{"formula": "BaCuSiGe2", "sg": "I4mm", "xc": "PBEsol", "ρ(300 K) [μΩ·cm]": 11.9}
{"formula": "Nb₅Ga", "sg": "No. 65", "xc": "PET-OMAD-S (machine-learned potential)", "ΔE_f [eV/atom]": -0.12}
{"formula": "niobium hemicarbide", "sg": "No. 162", "case": "cell parameters taken from W₂C", "xc": "PBEsol", "N(E) within ~0.2 eV of E_F [states/eV per atom]": 0.475}
{"formula": "Y₂ScInN₄", "sg": "No. 65", "case": "uniaxially strained by -2% along [010]", "xc": "PBEsol", "frequency of the lowest Γ-point optical mode (negative values denote imaginary frequencies) [cm⁻¹]": 74.87}
{"formula": "HfTi₃Zr₄N₂", "sg": "No. 69", "xc": "HSE06", "volume [Å3/atom]": 16.8}
{"formula": "Mo₂Ag₂Cu", "sg": "No. 107", "case": "ε = +2.4% along [001], all other strain components zero", "xc": "MACE-MPA-0 (machine-learned potential)", "frequency of the lowest Γ-point optical mode (negative values denote imaginary frequencies) [cm⁻¹]": 65.30}
{"formula": "dihafnium nitride", "sg": "No. 164", "xc": "HSEsol", "N(E) within ~0.2 eV of E_F [states/eV per atom]": 0.552, "mean Fermi velocity ⟨v_F⟩ [10⁵ m/s]": 4.023}
{"formula": "KLiGeF₆", "sg": "No. 149", "xc": "AK13", "average electronic part of the relative permittivity": 1.748, "directionally averaged long-wavelength refractive index": 1.322, "double refraction (n_e − n_o)": -0.009}